{"formula": "Bi7GeRu16O48", "sg": "No. 162", "xc": "r2SCAN", "formation energy [eV/atom]": -1.16}
{"formula": "Sr3CaO4", "sg": "No. 221", "xc": "r2SCAN", "B0 [GPa]": 98}